ScLiSi2O6 clinopyroxene [C2/c, no. 15], N substitutional on O (N(O)) (4-fold site), 1 in 24 | r2SCAN0 (remark: doubtful) | calculated largest spacing between adjacent energy levels near the Fermi level: 4.337 eV